Task: estimate the DFT-HSE06 result for rock-salt CsBr (Fm-3m).
Answer: calculated smallest direct gap 5.372 eV
In experiments on CsBr (CsCl type, Pm-3m), the band gap is 7.3 eV (mostly low-temperature values).